Computed values

| formula | space group | theory | result |
|---|---|---|---|
| Sr4GeAs4 | P-43n | r2SCAN+rVV10 | mean Bader basin volume (Sr) 20.5 Å³; mean Bader basin volume (Ge) 17.0 Å³; mean Bader basin volume (As) 40.5 Å³ |
| LiBa$_{4}$Mo$_{2}$N$_{7}$ | P2/c, #13 | r2SCAN meta-GGA | mean Bader basin volume (Li) 3.4 Å³; mean Bader basin volume (Ba) 25.4 Å³; mean Bader basin volume (Mo) 12.0 Å³; mean Bader basin volume (N) 18.3 Å³ |